{"formula": "Fe3Ni2", "sg": "I4/mmm", "xc": "PBEsol", "cell volume per atom [A^3/atom]": 10.9}
{"formula": "MgPd2Ag", "sg": "Fm-3m", "xc": "AM05", "E_f [eV/atom]": -0.41}
{"formula": "UV2", "sg": "Fd-3m", "case": "+3% [001] uniaxial strain", "xc": "r2SCAN", "density of states within about 0.2 eV of the Fermi energy [states/eV per atom]": 1.845, "strain energy per atom [meV atom⁻¹]": 7.229, "uniaxial stress (+ tensile, − compressive) [GPa]": 4.791}
{"formula": "InSeF", "sg": "C2/m", "xc": "LDA", "theoretical E_gap [eV]": 0.74}
{"formula": "TaHg3", "sg": "P-6m2", "xc": "PBEsol", "density [g cm⁻³]": 16.36, "mean nearest-neighbour distance [angstrom]": 2.968, "lattice parameter a [angstrom]": 3.084, "length of lattice vector c [angstrom]": 9.647, "mean distance between the mercury site and the 12 closest atoms [angstrom]": 3.051}
{"formula": "Ni8AgAu", "sg": "P2/m", "xc": "r2SCAN", "cell volume per atom [A^3/atom]": 12.1}
{"formula": "IrCuNi2Al4", "sg": "R-3m", "xc": "PBEsol", "E_f [eV/atom]": -0.63}
{"formula": "C12H8Br2AuN4", "sg": "P-1", "xc": "r2SCAN", "lattice parameter a [angstrom]": 7.430, "lattice constant b [angstrom]": 7.471, "length of lattice vector c [angstrom]": 8.079, "density [g cm⁻³]": 2.603, "mean nearest-neighbour distance [angstrom]": 1.288, "minimum first-shell distance around Br [angstrom]": 2.648}